[r2SCAN+rVV10 shifted to the HSE06 gap] CsNa₂BSeS₂ [Pmmn]: refractive index na at 589 nm = 2.06, index of refraction for b-polarized light (589 nm) = 1.85, nc(589 nm) = 2.11
[r²SCAN] Y₅Te [P4/mmm]: elastic tensor component C11 = 92.9 GPa, elastic tensor component C12 = 22.7 GPa, elastic tensor component C13 = 38.7 GPa, elastic tensor component C33 = 51.4 GPa, elastic tensor component C44 = 37.8 GPa, elastic tensor component C66 = 34.8 GPa
[r²SCAN] NbVNiPt [Pmmm]: lightness in the CIE L*a*b* color space = 82, CIE 1976 a* coordinate = 4, CIELAB b* = 6, CIELAB chroma C* = 7
[r²SCAN] YSc [Cm]: 4d orbital population per Y atom (occupied states) = 2.2, EF-referenced center of mass of the occupied Y 4d partial DOS = -1.01 eV, 3d orbital population per Sc atom (occupied states) = 1.7, EF-referenced center of mass of the occupied Sc 3d partial DOS = -0.77 eV